Computed values

r2SCAN gives Mg3B4 (R-3m) a magnetization M of 0.00 μ_B/atom.
optB86b-vdW predicts that orthorhombic GaOF (Pnma) has a volume per atom of 11.6 Å3/atom.
r2SCAN+U+rVV10 gives the (211) surface of Cu2O (Pn-3m) (remark: may be polar) an E_surf of 1.33 J m⁻².
band alignment in G0W0 (on r2SCAN's bands) gives tetragonal Sn(SeO₄)F₂ (001) (P4/n) an IP (G0W0) of 12.40 eV and a G0W0 electron affinity of the most stable surface of 5.33 eV.
r2SCAN predicts that trigonal HfTi₂Ga (P3̄m1) has a maximum on-site magnetic moment of 0.53 μ_B, a magnetic polarization J of 0.00 T and a magnitude of the spin polarisation of the Fermi-level density of states of 0.00 %.
r2SCAN+U+rVV10 gives monoclinic NaCo₂O₄ (122̄) (P2₁/m) an E_surf of 1.25 J m⁻².
a learned potential, on slabs that it relaxed and DFT didn't gives tetragonal ZnGeO₃ (P4/mbm) an area-weighted surface energy of the Wulff shape (MLIP-relaxed slabs, no DFT relaxation) of 0.50 J m⁻², a Wulff area fraction of the main facet family from slabs relaxed with a machine-learning potential but not with DFT of 62 %, an equilibrium crystal shape (ECS) flatness (slabs relaxed by ML potential, not DFT) of 1, an elongation of the Wulff polyhedron based on surface slabs relaxed by a machine-learned force field instead of DFT of 3.3 and a Wulff shape sphericity (MLIP-relaxed slabs, no DFT relaxation) of 0.79.
HSE06 gives monoclinic Pb₄Mg₂Nb₃SbO₂₀ (Pc) a theoretical energy band gap of 0.82 eV.